Simulation summary

crystal & symmetry & method & result & observed \\
\hline
monoclinic Fe$_2$Pd$_8$Sb & C2/m, no. 12 & DFT (r2SCAN) & magnetisation μ$_{0M}$ 0.57 T; DOS spin polarization at E$_F$ -42 % & - \\
monoclinic Cs$_2$BaNpSe$_4$ & P2/m, no. 10 & r2SCAN+rVV10 & magnetisation μ$_{0M}$ 0.12 T & - \\
monoclinic Eu$_2$Cu(SO$_4$)$_2$(OH)$_4$ & P2$_1$/c, no. 14 & r2SCAN+U & magnetisation μ$_{0M}$ 0.65 T & - \\
Co2FeAl & P4/mmm & DFT (r2SCAN) & magnetisation μ$_{0M}$ 1.28 T; DOS spin polarization at E$_F$ 80 % & Co2FeAl (Fm-3m): saturation magnetisation 1.23 T (bulk) \\
Ac2Ni2Se & R-3m & r2SCAN+rVV10 & magnetisation μ$_{0M}$ 0.032 T; DOS spin polarization at E$_F$ -38 % & - \\
MnBr2Cl & Pnna & r2SCAN+U+rVV10 & magnetisation μ$_{0M}$ 0.46 T; DOS spin polarization at E$_F$ 100 % & - \\
triclinic Ni$_8$Pd$_6$Cu & P$\bar{1}$, no. 2 & DFT (r2SCAN) & magnetisation μ$_{0M}$ 0.50 T; DOS spin polarization at E$_F$ -69 % & - \\
RaPuO4 & Pbcm & r2SCAN+U & magnetisation μ$_{0M}$ 0.23 T & - \\
La2MnTaN5 & Cmc21 & DFT (r2SCAN) & magnetisation μ$_{0M}$ 0.024 T; DOS spin polarization at E$_F$ 12 % & - \\
hexagonal CaMn$_3$Ge$_2$ & P6$_3$/mmc, no. 194 & DFT (r2SCAN) & magnetisation μ$_{0M}$ 0.34 T; DOS spin polarization at E$_F$ -25 % & - \\
Li5PuO6 & C2/m & DFT (r2SCAN) & magnetisation μ$_{0M}$ 0.10 T & - \\
HfCo4Zn8 & I4/mmm & DFT (r2SCAN) & magnetisation μ$_{0M}$ 0.39 T; DOS spin polarization at E$_F$ -11 % & - \\
tetragonal EuThV$_2$O$_8$ & I$\bar{4}$m2, no. 119 & DFT (r2SCAN) & magnetisation μ$_{0M}$ 0.47 T; DOS spin polarization at E$_F$ 97 % & - \\
EuOF & P4/nmm & DFT (r2SCAN) & magnetisation μ$_{0M}$ 1.64 T & - \\
Sc3Co8Ga & R3m & DFT (r2SCAN) & magnetisation μ$_{0M}$ 0.79 T; DOS spin polarization at E$_F$ -53 % & - \\
orthorhombic FePd$_5$Cu$_2$ & Fmm2, no. 42 & DFT (r2SCAN) & magnetisation μ$_{0M}$ 0.46 T; DOS spin polarization at E$_F$ -48 % & - \\